First-principles data

When an O atom (bonded to 2 Ga and 1 Zn; 3.70 Å from the defect) at interstitial H (charge +1; as a hydroxyl; nearest metals Ga at 2.4 Å, In at 2.6 Å, Zn at 2.7 Å, Zn at 2.7 Å and Ga at 2.9 Å) in InGaZnO4 quenched into the amorphous state at 3 K ps⁻¹ is calculated with DFT-r2SCAN (remark: not checked against measurements; a learned potential made the glass; without the cell's charged background, about 0.2 eV higher per unit of positive charge; with the core hole its sign may differ), the initial-state O 1s core-level binding energy shift relative to the O average in the defect-free film is 0.11 eV and the O 1s binding energy shift without final-state effects, relative to the same atom in the absence of the defect is -0.12 eV.